Fe2P3Se [Pm] by DFT (r2SCAN) → saturation magnetization 0.035 T, P(EF) 0.0 %
Mn2NiPt5 [Pbam] by DFT (r2SCAN) → saturation magnetization 1.02 T, P(EF) 1 %
K2MgV3F12 [C2/m] by r2SCAN+U → saturation magnetization 0.29 T, P(EF) 100 %
Y3CuS2 [Immm] by DFT (r2SCAN) → saturation magnetization 0.030 T, P(EF) -16 %
Rb2NpPuS4 [P2/m] by r2SCAN+rVV10 → saturation magnetization 0.46 T
MnNi6As [P4/mmm] by DFT (r2SCAN) → saturation magnetization 0.91 T, P(EF) -28 %
Na3Cr2PuS6 [C2/m] by DFT (r2SCAN) → saturation magnetization 0.54 T
YScSbTe [R3m] by r2SCAN+rVV10 → saturation magnetization 0.059 T, P(EF) 10 %
Co3GaSn5 [C2/m] by DFT (r2SCAN) → saturation magnetization 0.072 T, P(EF) 59 %
Sr6MgSi2 [Immm] by DFT (r2SCAN) → saturation magnetization 0.010 T, P(EF) 1 %
CoC4O4·6H2O [P2_1/c] by r2SCAN+U+rVV10 → saturation magnetization 0.15 T
Ba2Co4O7Cl [P-1] by r2SCAN+U → saturation magnetization 0.27 T, P(EF) -100 %
CsCuRhCl6 [C2] by r2SCAN+rVV10 → saturation magnetization 0.046 T
CuCd2Cl6 [C2/m] by r2SCAN+rVV10 → saturation magnetization 0.056 T
Cr4GeSiC2 [P-6m2] by DFT (r2SCAN) → saturation magnetization 0.20 T, P(EF) 28 %
cesium ferrate(VI) [Pnma] by r2SCAN+U → saturation magnetization 0.16 T